[r²SCAN+rVV10] Mo₂WNb (P4/mmm): density of electronic states g(E) within roughly 0.2 eV on either side of the Fermi level = 0.445 states/eV per atom, mean carrier speed at the Fermi energy = 7.633 10⁵ m/s
[DFT-PBEsol] BaCaAlAu2 (I-4m2): density of electronic states g(E) within roughly 0.2 eV on either side of the Fermi level = 0.671 states/eV per atom, G_Hill = 13.40 GPa, Young's modulus (Voigt–Reuss–Hill average) = 37.11 GPa, elastic stiffness c11 = 65.29 GPa, elastic stiffness c12 = 54.66 GPa, elastic stiffness c13 = 42.71 GPa
[OFR2] Mo2Cr3Fe (R-3m), +3% uniaxial strain along [11-20], other dimensions held: density of electronic states g(E) within roughly 0.2 eV on either side of the Fermi level = 1.498 states/eV per atom, total energy per atom referenced to zero strain = 13.88 meV per atom, σ_uniaxial (tensile > 0) = 11.71 GPa
[DFT (r2SCAN)] Ni₂MoSi₂ (P4/mbm): density of electronic states g(E) within roughly 0.2 eV on either side of the Fermi level = 0.136 states/eV per atom
[rMS-RPBEl] Ta2NbIr (Fm-3m): density of electronic states g(E) within roughly 0.2 eV on either side of the Fermi level = 0.426 states/eV per atom, mean carrier speed at the Fermi energy = 3.532 10⁵ m/s
[DFT (LDA)] InCu₆Mg (P6̄m2): density of electronic states g(E) within roughly 0.2 eV on either side of the Fermi level = 0.308 states/eV per atom
[rVV10] Al₅Ag₂ (C2/m): density of electronic states g(E) within roughly 0.2 eV on either side of the Fermi level = 0.332 states/eV per atom
[DFT-PBEsol] TiWCoCu (Pmmm), +2% uniaxial strain along [001], other dimensions held: density of electronic states g(E) within roughly 0.2 eV on either side of the Fermi level = 0.909 states/eV per atom, mean carrier speed at the Fermi energy = 3.742 10⁵ m/s, total energy per atom referenced to zero strain = 4.520 meV per atom, σ_uniaxial (tensile > 0) = 5.607 GPa